First-principles data

Calculations on orthorhombic Cs2PdTe2 (Immm, No. 71) with MS1 yield a volume of 40 Å³ per atom. Calculations on tetragonal KCuO (I4/mmm, No. 139) (under biaxial strain of -1.5% in the (001) plane) with SevenNet-l3i5 (machine-learned potential) (remark: without LO-TO splitting) yield a highest zone-center phonon frequency of 589 cm⁻¹. Calculations on monoclinic MgBe2ZnSe3S (Cm, No. 8) with r²SCAN yield a formation energy of -1.0 eV per atom. Calculations on rhombohedral MgBiO3 (R-3, No. 148) (under biaxial strain of -1% in the (10-10) plane) with r²SCAN (remark: without LO-TO splitting) yield a highest zone-center phonon frequency of 602 cm⁻¹. Calculations on monoclinic ZnN6 (P21/c, No. 14) (biaxially strained by +2% in the (001) plane, cell otherwise fixed) with HSE06+D3(BJ) yield a calculated band gap of 5.0 eV. With optB86b-vdW, we obtain for tetragonal Ta2Si (I4/mcm, No. 140) (biaxially strained by +2.4% in the (110) plane, cell otherwise fixed) a density of states within about 0.2 eV of the Fermi level of 0.578 states/eV per atom. Calculations on monoclinic Y3CuO6 (P2/m, No. 10) with r²SCAN yield a mean electron effective mass of 1.52 electron masses. With GGA-PBEsol, we obtain for trigonal CaLi2As2 (P-3m1, No. 164) a calculated band gap of 0.0 eV. With r²SCAN, we obtain for tetragonal CaRuO4 (I41/a, No. 88) (under biaxial strain of -0.5% in the (001) plane) (remark: without LO-TO splitting) a highest zone-center phonon frequency of 837 cm⁻¹. With MACE-MPA-0 (machine-learned potential), we obtain for orthorhombic CaYZn4 (Immm, No. 71) a bulk modulus of 48 GPa. With r²SCAN, we obtain for trigonal MgCd3Hg2S6 (P3m1, No. 156) (-0.8% [11-20] uniaxial strain) a lowest optical phonon at the zone centre (negative if imaginary) of 19.96 cm⁻¹. With SevenNet-0 (machine-learned potential), we obtain for tetragonal BaZnTiSe4 (P4/nbm, No. 125) (remark: without LO-TO splitting) a highest zone-center phonon frequency of 316 cm⁻¹. With GGA-PBEsol, we obtain for trigonal Zn3SSe2 (P31m, No. 157) a formation energy of -0.7 eV per atom. With GW (G0W0@r²SCAN), we obtain for monoclinic BaHfBi2O8 (C2/m, No. 12) a calculated smallest direct gap of 2.011 eV. Calculations on YSc2GaN4 (Pm) with HSE yield a volume of 14 Å³ per atom. With r²SCAN, we obtain for cubic WO2 (Fm-3m, No. 225) (under biaxial strain of -0.5% in the (001) plane) (remark: without LO-TO splitting) a highest zone-center phonon frequency of 562 cm⁻¹. Calculations on monoclinic PbCdSn2Se4 (P2/m, No. 10) with WC (remark: doubtful: it includes the strain energy of another functional's geometry) yield a formation energy of -0.5 eV per atom. With GGA-PBEsol, we obtain for triclinic SnC7Si4 (P1, No. 1) a volume of 13 Å³ per atom. With LDA, we obtain for Ca2YAuO6 (Fm-3m) (remark: doubtful) a hole mass (harmonic mean over directions) of 1.849 m_e. Calculations on Pd5Zn (Cmmm) with SevenNet-l3i5 (machine-learned potential) yield a lowest optical phonon at the zone centre (negative if imaginary) of 100.9 cm⁻¹. Calculations on tetragonal K2AlGaTe4 (I-42m, No. 121) with r²SCAN+D3(BJ)-ATM yield a hole mass (harmonic mean over directions) of 0.603 m_e. Calculations on GaAl3N4 (Amm2) (+2% uniaxial strain along [100]) with PET-MAD-S 1.6+D3(BJ) (machine-learned potential) yield a volume of 11 Å³ per atom. Calculations on cubic TiCu3 (Fm-3m, No. 225) with HSE12s yield a density of states within about 0.2 eV of the Fermi level of 0.771 states/eV per atom, a mean Fermi velocity of 3.693 10⁵ m/s, a shear modulus (Hill average) of 30.78 GPa, a Young's modulus (Hill average) of 85.73 GPa, an elastic constant C11 of 208.7 GPa and an elastic constant C12 of 61.16 GPa. With HSE12s, we obtain for Sc2PdAu (Fm-3m) a calculated band gap of 0.0 eV. With GGA-PBEsol, we obtain for rhombohedral Zn4HgS5 (R3m, No. 160) (remark: doubtful) a mean electronic relative permittivity of 6.912, a mean lattice thermal conductivity at 300 K of 3.527 W/(m K), a lattice thermal conductivity across the c axis at 300 K of 4.753 W/(m K), a lattice thermal conductivity along the c axis at 300 K of 1.076 W/(m K), a mean lattice thermal conductivity at 300 K with a single isotope of each element of 3.717 W/(m K) and a long-wavelength refractive index (mean over directions) of 2.629. With LDA, we obtain for monoclinic Ge2TeSe4S2 (C2, No. 5) (-2% [010] uniaxial strain) a density of states within about 0.2 eV of the Fermi level of 0.196 states/eV per atom, an energy relative to the unstrained cell of 2.101 meV/atom and a uniaxial stress, positive in tension of -1.546 GPa. With r²SCAN, we obtain for orthorhombic FeNi4 (Immm, No. 71) (under biaxial strain of +1.5% in the (100) plane) a longest distance from Ni to its first shell of neighbours of 2.560 Å and a strain normal to the (100) plane of -0.921 %. With MACE-MPA-0 (machine-learned potential), we obtain for ScIn2AlN4 (Cmmm) a lowest optical phonon at the zone centre (negative if imaginary) of -61.44 cm⁻¹. Calculations on Mo2B3 (Imm2) with r²SCAN yield a volume of 10 Å³ per atom. With HSEsol, we obtain for monoclinic InAl3Ga2N6 (Cm, No. 8) (under biaxial strain of -1.5% in the (001) plane) a calculated smallest direct gap of 3.795 eV. With HSE03, we obtain for orthorhombic La2Cd4Zn2GaSn (C222, No. 21) (remark: without LO-TO splitting) a highest zone-center phonon frequency of 192 cm⁻¹. With GGA-PBEsol, we obtain for rhombohedral Rb4SeTe (R-3m, No. 166) (biaxially strained by -3.6% in the (11-20) plane, cell otherwise fixed) (remark: without LO-TO splitting) a highest zone-center phonon frequency of 119 cm⁻¹.